NiCuScY (F-43m, No. 216), in the YScIrNi lattice / DFT (r2SCAN) / density of electronic states g(E) within roughly 0.2 eV on either side of the Fermi level: 0.694 states/eV per atom / average electron speed at the Fermi level: 4.939 10⁵ m/s / largest local magnetic moment (spin contribution): 0.000 μ_B / ħω_p (directional average): 5.379 eV / product of resistivity and electron mean free path, averaged over directions: 9.209 10⁻¹⁶ Ω m²
CrMoV2 (F-43m, No. 216) / vdW-DF-cx / calculated bandgap: 0.00 eV
Zr6CN5 (P-31m, No. 162), in the Nb6CN5 lattice / DFT (LDA) / density of electronic states g(E) within roughly 0.4 eV on either side of the Fermi level: 0.278 states/eV per atom
dicobalt boride (I4/mcm, No. 140) / SevenNet-0 (machine-learned potential) / maximum zone-centre vibrational frequency of the computational cell: 540.3 cm^-1